First-principles data

r2SCAN+rVV10 gives a neutral N vacancy in Ti2N [P-3m1] (27-atom cell) a DOS near EF (about ±0.4 eV) of 0.754 states/eV per atom.
DFT (LDA) predicts that Zn at the Ag position (ZnAg) in tetragonal AgAu6 [P4/mmm] (sublattice concentration 1/4) has a DOS near EF (about ±0.4 eV) of 0.263 states/eV per atom.
DFT (PBEsol) gives monoclinic AlMoW6 [C2/m] a DOS near EF (about ±0.4 eV) of 0.572 states/eV per atom.
TPSS predicts that Pt3Al [Pm-3m] has a DOS near EF (about ±0.4 eV) of 0.586 states/eV per atom.
TPSS predicts that rutile-type IrO2 has a DOS near EF (about ±0.4 eV) of 0.481 states/eV per atom.
vdW-DF3-opt2 predicts that Pt at the Pd position (PtPd) in tetragonal AgAuInPd [I-4m2] (sublattice concentration 1/8) has a DOS near EF (about ±0.4 eV) of 0.362 states/eV per atom.
DFT (r2SCAN) gives hexagonal AlBNi3Y [P6/mmm] a DOS near EF (about ±0.4 eV) of 0.542 states/eV per atom.
HSEsol gives a neutral N vacancy (site 4 of 5) in Hf2Nb4CN5 [P3m1] (48-atom cell) a DOS near EF (about ±0.4 eV) of 0.294 states/eV per atom.
DFT (r2SCAN) gives cubic AuCNi3 [Pm-3m] a DOS near EF (about ±0.4 eV) of 0.797 states/eV per atom, a spin polarization near EF of -13.45 % and a maximum atom-resolved spin moment of 0.258 μ_B.
WC predicts that AlCNb2 MAX phase has a DOS near EF (about ±0.4 eV) of 0.372 states/eV per atom.
hybrid DFT (HSE06) predicts that Cd at the Pd position (CdPd) in tetragonal CuPd2Sc [P4/mmm] (sublattice concentration 1/16) has a DOS near EF (about ±0.4 eV) of 0.366 states/eV per atom.
DFT (r2SCAN) predicts that HfTi5Nb2N8 [I4/mmm] has a DOS near EF (about ±0.4 eV) of 0.445 states/eV per atom.